Calculated properties

Formula	Case	Method	Remark	Quadrupole coupling C_Q of ¹⁷O [MHz]	Field-gradient asymmetry η
a-InGaZnO4 (cooling rate 3 K/ps)	O atom (neighbours Zn at 1.84 Å (which has 4 O), Zn at 1.91 Å (4 O), In at 2.03 Å (5 O); 2.3 Å from the defect) at an O vacancy holding one H (charge -1; as H on metal; the missing O was bonded to 2 In and 1 Zn; nearest metals In at 1.8 Å, In at 1.8 Å, Zn at 2.0 Å, Ga at 3.0 Å and Ga at 3.4 Å)	LAK on r2SCAN geometries	such values missed their lab check; a learned potential made the glass; metals trap two of the electrons, and in HSE06 such forms are almost never as stable as charge +1	4.59	0.39